Computed values

BeBP2 in P-4m2 | DFT-r2SCAN | net magnetization: 0.00 Bohr magnetons per atom
tantalum oxytrifluoride (TaOF3) in Cmcm | DFT-HSE06 | net magnetization: 0.00 Bohr magnetons per atom
Ca2MgCuSb4 in P-4m2 | DFT-PBEsol | net magnetization: 0.00 Bohr magnetons per atom
RbPtSb in P21/c | r²SCAN+rVV10 | net magnetization: 0.00 Bohr magnetons per atom
Sn3O(PO4)F in P3 | DFT-r2SCAN | net magnetization: 0.00 Bohr magnetons per atom
NbRe2Si in Fm-3m | DFT-r2SCAN | net magnetization: 0.00 Bohr magnetons per atom
La4N3 in Pm-3m | DFT-r2SCAN | net magnetization: 0.00 Bohr magnetons per atom
NaLi2FeF6 in R3 | r²SCAN+U (remark: the magnetic order is undecided) | net magnetization: 0.50 Bohr magnetons per atom